compound & space group & case & functional & remark & surface energy [J/m²] \\
\hline
NbRbCs$_2$OF$_5$(100) slab & #107 & 6.6 Å slab & SevenNet-0 (machine-learned potential) & - & 0.09 \\
GaHf$_4$GeC$_2$(11$\bar{2}$0) slab & #187 & 8.2 Å slab & MACE-MPA-0 (machine-learned potential) & - & 1.97 \\
Ca3Pd2Au & P4/mmm & (110) surface, 9.9 Å film & PET-MAD-S 1.6 (machine-learned potential) & - & 0.76 \\
Ir2PdGa3 & P4/mmm & (101) surface, 8.4 Å film & r2SCAN+SOC & doubtful: it includes the strain energy of another functional's geometry & 1.75 \\
SnCu$_3$(0001) slab & #194 & 8.5 Å slab & WC & doubtful: it includes the strain energy of another functional's geometry & 1.10 \\
Ga$_6$YCa$_2$(10$\bar{1}$0) slab & #191 & 19.0 Å slab & LDA & - & 1.25 \\
ordered PbS$_{0.5}$Se$_{0.5}$(101) slab & #141 & 10.7 Å slab & HSEsol & doubtful: it includes the strain energy of another functional's geometry & 0.28 \\
PdMg$_2$(101) slab & #140 & 6.3 Å slab & PET-OMAD-S (machine-learned potential) & - & 1.04 \\
LiMgH3 & R-3 & (11-20) surface, 9.9 Å film & PBEsol & - & 0.66 \\
WV$_2$Si$_2$(100) slab & #127 & 9.7 Å slab & r2SCAN+SOC & doubtful: it includes the strain energy of another functional's geometry & 2.50 \\
Zn$_2$Pd$_2$Ca(100) slab & #139 & 8.2 Å slab & BEEF-vdW & doubtful: it includes the strain energy of another functional's geometry & 0.92 \\
ordered Cd$_{0.75}$Hg$_{0.25}$O(110) slab & #31 & 9.6 Å slab & r2SCAN+D3(BJ)-ATM & - & 0.92 \\